Computed values

Na2SbNO6 (space group R32, No. 155) | PET-OMat-S+D3(BJ) (machine-learned potential) | elastic constant C44: 7.63 GPa